In2Sn (I4/mmm); r²SCAN; mean Bader atomic volume of indium: 26.1 Å3; mean Bader atomic volume of tin: 28.1 Å3
sodium rhodium nitrite (R-3m, no. 166); r²SCAN; mean Bader atomic volume of sodium: 8.5 Å3; mean Bader atomic volume of rhodium: 12.6 Å3; mean Bader atomic volume of nitrogen: 7.5 Å3; mean Bader atomic volume of oxygen: 15.4 Å3
Ca₃La₃Pt₄ (Amm2, no. 38); r²SCAN; mean Bader atomic volume of calcium: 17.0 Å3; mean Bader atomic volume of lanthanum: 23.7 Å3; mean Bader atomic volume of platinum: 34.1 Å3
Ni4IrGa5 (P4/mmm); r²SCAN; mean Bader atomic volume of nickel: 12.1 Å3; mean Bader atomic volume of iridium: 17.8 Å3; mean Bader atomic volume of gallium: 11.4 Å3
La2Pt2Au3 (C2/m); r²SCAN; mean Bader atomic volume of lanthanum: 20.5 Å3; mean Bader atomic volume of platinum: 23.3 Å3; mean Bader atomic volume of gold: 22.3 Å3
Nb₆VCu (I4/mmm, no. 139); r²SCAN; mean Bader atomic volume of niobium: 17.5 Å3; mean Bader atomic volume of vanadium: 13.8 Å3; mean Bader atomic volume of copper: 15.9 Å3
Sr₂MoO₅ (P1, no. 1); r²SCAN; mean Bader atomic volume of strontium: 17.6 Å3; mean Bader atomic volume of molybdenum: 10.2 Å3; mean Bader atomic volume of oxygen: 17.2 Å3
C₁₀H₁₄Cl₄ (P2₁, no. 4); r²SCAN+rVV10; mean Bader atomic volume of carbon: 8.4 Å3; mean Bader atomic volume of hydrogen: 6.3 Å3; mean Bader atomic volume of chlorine: 29.4 Å3
CaYbZn₄ (Imm2, no. 44); r²SCAN; mean Bader atomic volume of calcium: 14.3 Å3; mean Bader atomic volume of ytterbium: 18.0 Å3; mean Bader atomic volume of zinc: 22.1 Å3
MgFeGe2O6 (C2/c); r²SCAN+U; mean Bader atomic volume of magnesium: 4.8 Å3; mean Bader atomic volume of iron: 9.3 Å3; mean Bader atomic volume of germanium: 7.8 Å3; mean Bader atomic volume of oxygen: 13.6 Å3
RbK2PaI8 (P2/m); r²SCAN+rVV10; mean Bader atomic volume of rubidium: 31.6 Å3; mean Bader atomic volume of potassium: 23.2 Å3; mean Bader atomic volume of protactinium: 20.9 Å3; mean Bader atomic volume of iodine: 56.2 Å3
Rb₂KCu₂Cl₇ (I4/mmm, no. 139); r²SCAN+U+rVV10; mean Bader atomic volume of rubidium: 27.1 Å3; mean Bader atomic volume of potassium: 20.2 Å3; mean Bader atomic volume of copper: 10.3 Å3; mean Bader atomic volume of chlorine: 28.3 Å3
BaIn2Ge2 (Pnma); r²SCAN; mean Bader atomic volume of barium: 30.0 Å3; mean Bader atomic volume of indium: 25.7 Å3; mean Bader atomic volume of germanium: 30.4 Å3
Ag₆InF₁₂ (R-3, no. 148); r²SCAN; mean Bader atomic volume of silver: 17.4 Å3; mean Bader atomic volume of indium: 11.2 Å3; mean Bader atomic volume of fluorine: 13.8 Å3
LaAu2Si2 (I4/mmm); r²SCAN; mean Bader atomic volume of lanthanum: 21.2 Å3; mean Bader atomic volume of gold: 22.1 Å3; mean Bader atomic volume of silicon: 16.3 Å3
Na₅InCl₈ (Cmmm, no. 65); r²SCAN+rVV10; mean Bader atomic volume of sodium: 9.1 Å3; mean Bader atomic volume of indium: 13.5 Å3; mean Bader atomic volume of chlorine: 34.4 Å3
LaPdSiN (P4/nmm); r²SCAN; mean Bader atomic volume of lanthanum: 20.6 Å3; mean Bader atomic volume of palladium: 18.8 Å3; mean Bader atomic volume of silicon: 10.9 Å3; mean Bader atomic volume of nitrogen: 16.7 Å3
Rb₃CuBr₅ (I422, no. 97); r²SCAN+U+rVV10; mean Bader atomic volume of rubidium: 28.3 Å3; mean Bader atomic volume of copper: 14.3 Å3; mean Bader atomic volume of bromine: 41.0 Å3
RaS₂O₇ (P-1, no. 2); r²SCAN; mean Bader atomic volume of radium: 28.5 Å3; mean Bader atomic volume of sulfur: 3.8 Å3; mean Bader atomic volume of oxygen: 16.9 Å3
La2CoRh3As4 (P-4m2); r²SCAN; mean Bader atomic volume of lanthanum: 20.8 Å3; mean Bader atomic volume of cobalt: 13.9 Å3; mean Bader atomic volume of rhodium: 18.4 Å3; mean Bader atomic volume of arsenic: 18.4 Å3
PdAuO₂ (P6₃/mmc, no. 194); r²SCAN; mean Bader atomic volume of palladium: 12.6 Å3; mean Bader atomic volume of gold: 21.2 Å3; mean Bader atomic volume of oxygen: 10.2 Å3
MgCo6Ge6 (Immm); r²SCAN; mean Bader atomic volume of magnesium: 5.5 Å3; mean Bader atomic volume of cobalt: 11.5 Å3; mean Bader atomic volume of germanium: 15.3 Å3
V4Mo3Ru (P4/mmm); r²SCAN; mean Bader atomic volume of vanadium: 10.3 Å3; mean Bader atomic volume of molybdenum: 17.3 Å3; mean Bader atomic volume of ruthenium: 19.1 Å3
Hf₃Ti₂Sb₃ (P6₃/mcm, no. 193); r²SCAN; mean Bader atomic volume of hafnium: 17.9 Å3; mean Bader atomic volume of titanium: 12.1 Å3; mean Bader atomic volume of antimony: 27.8 Å3